Within PBE+D4, ordered InSe₀.₅S₀.₅ (space group P6̄m2, no. 187) is found to have a hole conductivity effective mass (directional harmonic mean) of 0.141 m0, a Hill shear modulus of 17.05 GPa, an E_VRH of 43.21 GPa, a C11 of 70.28 GPa and a C12 of 24.90 GPa.
HfO₂ (space group Pca2₁, no. 29) (-2% biaxial strain in the (001) plane) was studied in DFT-PBE, where its hole conductivity effective mass (directional harmonic mean) equals 2.101 m0 and its ⟨σ∥⟩ (tension positive) equals -9.753 GPa.
Within DFT-PBE, KLaSn₂O₆ (space group Amm2, no. 38) (+2% biaxial strain in the (010) plane) (remark: doubtful) is found to have a hole conductivity effective mass (directional harmonic mean) of 1.786 m0 and a strain energy Es of 7.813 meV per atom.
KScTi₂O₆ (space group Amm2, no. 38) was studied in TPSS, where its hole conductivity effective mass (directional harmonic mean) equals 1.607 m0.
GaAlO₃ (space group R3c, no. 161) (-2% biaxial strain in the (0001) plane) was studied in PBE+D3 (remark: doubtful), where its hole conductivity effective mass (directional harmonic mean) equals 1.447 m0.
Within DFT-PBEsol, TiSi₂O₆ (space group C2, no. 5) is found to have a hole conductivity effective mass (directional harmonic mean) of 2.731 m0.
HfSiC2 (space group P3m1) (-2% uniaxial strain along [0001]) was studied in DFT-r2SCAN, where its hole conductivity effective mass (directional harmonic mean) equals 2.518 m0, its strain energy Es equals 2.921 meV per atom and its uniaxial stress σ (positive in tension) equals -3.360 GPa.
Within rev-vdW-DF2, alpha-SeBr (+1.6% biaxial strain in the (010) plane, other dimensions held) is found to have a hole conductivity effective mass (directional harmonic mean) of 1.673 m0, a strain energy Es of 1.224 meV per atom and a ⟨σ∥⟩ (tension positive) of 0.573 GPa.
Ga2Al2Sb3As (space group Cm) was studied in DFT-r2SCAN, where its hole conductivity effective mass (directional harmonic mean) equals 0.131 m0.
Within TASK, PbZnNCl (space group P3m1, no. 156) is found to have a hole conductivity effective mass (directional harmonic mean) of 1.414 m0.
Bi₄O₄Cl₃Br (space group Amm2, no. 38) (-1.5% biaxial strain in the (001) plane) was studied in PBE+D3(BJ) (remark: doubtful), where its hole conductivity effective mass (directional harmonic mean) equals 1.045 m0.
ordered Hg₀.₅Zn₀.₅S (space group P3m1, no. 156) was studied in rev-vdW-DF2 (remark: doubtful: the gap is so narrow that the bands may be inverted), where its hole conductivity effective mass (directional harmonic mean) equals 0.124 m0.
Be₃MgO₄ (space group Amm2, no. 38) was studied in DFT-PBE, where its hole conductivity effective mass (directional harmonic mean) equals 1.311 m0.
Within DFT-PBE, CdMnSeTe (space group R3m, no. 160) (spins ferromagnetic) is found to have a hole conductivity effective mass (directional harmonic mean) of 0.138 m0 and a maximum local spin moment of 4.239 μB.
LuYO₃ (space group P3m1, no. 156) was studied in DFT-PBE, where its hole conductivity effective mass (directional harmonic mean) equals 0.894 m0.
Mg₂SnGeN₄ (space group Pc, no. 7) was studied in DFT-PBE, where its hole conductivity effective mass (directional harmonic mean) equals 0.501 m0.